According to HSE06 ΔSCF on r2SCAN geometries, a random atom in amorphous InGaZnO4 (a-InGaZnO4) (without defects) (remark: not checked against measurements; a learned potential made the glass) has a mean O 1s core-level binding-energy shift over 64 sites (relative to the O mean in the defect-free film) of 0.02 eV, a XPS binding-energy shift of O 1s from the oxygen average in the defect-free film (lowest value among 64 sites) of -0.98 eV, a highest O 1s core-level shift among 64 sites, relative to the mean O 1s binding energy of the defect-free film of 1.12 eV, an O 1s binding energy shift scatter (1σ, 64 sites) of 0.47 eV, a mean O 1s binding-energy shift of the 5 sites coordinated by 2 Ga and 1 Zn, referenced to the mean for O in the defect-free film of 0.38 eV and a site-averaged O 1s CLS in 2 In + 1 Ga + 1 Zn coordination (6 sites, site BE minus mean O BE in the defect-free film) of -0.03 eV.